Calculated properties

Within r2SCAN meta-GGA, Mo₅C₂ in C2/c, #15 is found to have a density of 9.23 g/cc, an E_compound − E_competing phases of 51 meV/atom, a cohesive energy of the solid of 6.26 eV atom⁻¹ and a density of states at the Fermi level of 0.60 per eV per atom. Within r2SCAN meta-GGA, Rh₂CrSn in I4/mmm, #139 is found to have a density of 10.33 g/cc, an E_compound − E_competing phases of -95 meV/atom, a cohesive energy of the solid of 4.82 eV atom⁻¹ and a density of states at the Fermi level of 0.53 per eV per atom. Within r2SCAN meta-GGA, SrTa₂O₆ in Pbam, #55 is found to have a density of 7.54 g/cc and a cohesive energy of the solid of 7.13 eV atom⁻¹. Hf6IrN4 in Cmcm was studied in r2SCAN meta-GGA, where its density equals 14.47 g/cc, its E_compound − E_competing phases equals 33 meV/atom, its cohesive energy of the solid equals 7.47 eV atom⁻¹ and its density of states at the Fermi level equals 0.33 per eV per atom. Within r2SCAN meta-GGA, Y3NiSi3 in Imm2 is found to have a density of 4.77 g/cc, an E_compound − E_competing phases of 52 meV/atom, a cohesive energy of the solid of 5.28 eV atom⁻¹ and a density of states at the Fermi level of 0.53 per eV per atom. When Ca2SiO4 (P21/c) is measured, the density is 3.28 g/cm³ (monoclinic (belite)). β-Ca₂SiO₄ was studied in r2SCAN meta-GGA, where its density equals 3.33 g/cc, its E_compound − E_competing phases equals 14 meV/atom and its cohesive energy of the solid equals 6.20 eV atom⁻¹. Within vdW-DF3-opt2, 1T-Nb₂CS₂ in P3̄m1, #164 is found to have a density of 5.49 g/cc, an E_compound − E_competing phases of 11 meV/atom and a density of states at the Fermi level of 0.27 per eV per atom. Ag₈Mg₃Ga₄RhF₂₈ in P1, #1 was studied in r2SCAN meta-GGA, where its density equals 5.33 g/cc, its E_compound − E_competing phases equals 23 meV/atom and its cohesive energy of the solid equals 3.96 eV atom⁻¹. In the lab, Li2CdSnSe4 (orthorhombic) shows a density of 4.511 g/cm³ (calculated from X-ray cell). Li2CdSnSe4 in I-42m was studied in r2SCAN+rVV10, where its density equals 4.54 g/cc, its E_compound − E_competing phases equals -18 meV/atom and its cohesive energy of the solid equals 3.27 eV atom⁻¹. LaCu₄Al₂ in I4/mmm, #139 was studied in r2SCAN meta-GGA, where its density equals 6.76 g/cc, its E_compound − E_competing phases equals 37 meV/atom, its cohesive energy of the solid equals 4.13 eV atom⁻¹ and its density of states at the Fermi level equals 0.40 per eV per atom. Within r2SCAN+U, MgNi₇B₁₆O₃₂ in C2, #5 is found to have a density of 4.32 g/cc and an E_compound − E_competing phases of 7 meV/atom. When SnTe (Fm-3m) is measured, the cohesive energy is 568 kJ/mol, or 2.94 eV per atom (heats of formation). When SnTe (cubic, Fm-3m) is measured, the density is 6.445 g/cm³ (298 K). Within r2SCAN+rVV10, SnTe in Pnma, #62 is found to have a density of 6.35 g/cc, an E_compound − E_competing phases of 13 meV/atom and a cohesive energy of the solid of 3.26 eV atom⁻¹. Ga4Sb3As in P-43m was studied in r2SCAN+rVV10, where its density equals 5.55 g/cc, its E_compound − E_competing phases equals 24 meV/atom and its cohesive energy of the solid equals 3.19 eV atom⁻¹. Mn₃ZnC in Pm3̄m, #221 was studied in r2SCAN meta-GGA, where its density equals 6.43 g/cc, its E_compound − E_competing phases equals -26 meV/atom, its cohesive energy of the solid equals 3.87 eV atom⁻¹ and its density of states at the Fermi level equals 0.38 per eV per atom. Within r2SCAN+rVV10, CuPt-type InGaP₂ is found to have a density of 4.50 g/cc, an E_compound − E_competing phases of 41 meV/atom and a cohesive energy of the solid of 3.59 eV atom⁻¹. Within r2SCAN meta-GGA, AuCr₇N₁₆ in Amm2, #38 is found to have a density of 6.12 g/cc, an E_compound − E_competing phases of 496 meV/atom, a cohesive energy of the solid of 4.36 eV atom⁻¹ and a density of states at the Fermi level of 0.31 per eV per atom. As measured, SrSi (CrB type (CaSi isotype), Cmcm) has a density of 3.47 g/cm³ (single crystal, X-ray density). SrSi in Immm, #71 was studied in r2SCAN+rVV10, where its density equals 3.47 g/cc, its E_compound − E_competing phases equals 48 meV/atom, its cohesive energy of the solid equals 3.90 eV atom⁻¹ and its density of states at the Fermi level equals 0.27 per eV per atom. Within r2SCAN meta-GGA, Sc₄TcGa in P2₁/m, #11 is found to have a density of 4.80 g/cc, an E_compound − E_competing phases of -1 meV/atom, a cohesive energy of the solid of 4.58 eV atom⁻¹ and a density of states at the Fermi level of 0.45 per eV per atom. alpha-LiPrW₂O₈ was studied in r2SCAN meta-GGA, where its density equals 6.78 g/cc and its E_compound − E_competing phases equals -10 meV/atom. Within r2SCAN+D4, TaSe in R-3m is found to have a density of 10.13 g/cc, an E_compound − E_competing phases of 61 meV/atom and a density of states at the Fermi level of 0.34 per eV per atom. Within r2SCAN meta-GGA, Y₇Pd₈PtBi₈ in R3m, #160 is found to have a density of 9.29 g/cc, an E_compound − E_competing phases of 92 meV/atom, a cohesive energy of the solid of 4.44 eV atom⁻¹ and a density of states at the Fermi level of 0.26 per eV per atom. Ca₇SnMo₈O₃₂ in I4̄, #82 was studied in r2SCANh, where its density equals 4.45 g/cc and its E_compound − E_competing phases equals 23 meV/atom. Measurements on Dy2O3 (Ia-3) find a density of 8.16 g/cm³. Within r2SCAN meta-GGA, Dy2O3 in P-3m1 is found to have a density of 9.21 g/cc and an E_compound − E_competing phases of 44 meV/atom. BaBi₃Fe₃TiO₁₂ in R3, #146 was studied in r2SCAN meta-GGA, where its density equals 7.67 g/cc, its E_compound − E_competing phases equals 28 meV/atom and its cohesive energy of the solid equals 5.02 eV atom⁻¹. Within r2SCAN meta-GGA, CrVS3 in R-3 is found to have a density of 3.82 g/cc, an E_compound − E_competing phases of 40 meV/atom and a cohesive energy of the solid of 4.50 eV atom⁻¹. Within r2SCAN meta-GGA, Ca₂Pt₇InP₃ in I4̄m2, #119 is found to have a density of 12.31 g/cc, an E_compound − E_competing phases of -33 meV/atom, a cohesive energy of the solid of 5.29 eV atom⁻¹ and a density of states at the Fermi level of 0.31 per eV per atom. Pb7ZnZr8O24 in P1 was studied in B3LYP, where its density equals 7.35 g/cc. La₆Rh₃Te in P2₁/m, #11 was studied in r2SCAN+rVV10, where its density equals 7.01 g/cc, its E_compound − E_competing phases equals 32 meV/atom, its cohesive energy of the solid equals 5.39 eV atom⁻¹ and its density of states at the Fermi level equals 0.66 per eV per atom. Within r2SCAN meta-GGA, Zr48Si15As in P1 is found to have a density of 6.12 g/cc, an E_compound − E_competing phases of 21 meV/atom, a cohesive energy of the solid of 6.02 eV atom⁻¹ and a density of states at the Fermi level of 1.00 per eV per atom. Hg₃In₂Se₆ in R3, #146 was studied in r2SCAN+rVV10, where its density equals 6.83 g/cc, its E_compound − E_competing phases equals 22 meV/atom and its cohesive energy of the solid equals 2.59 eV atom⁻¹. Within r2SCAN meta-GGA, HfTeO₅ in C2/c, #15 is found to have a density of 7.34 g/cc, an E_compound − E_competing phases of -24 meV/atom and a cohesive energy of the solid of 5.45 eV atom⁻¹. ScInTe3 in R3m was studied in r2SCAN+rVV10, where its density equals 5.22 g/cc and its cohesive energy of the solid equals 3.58 eV atom⁻¹.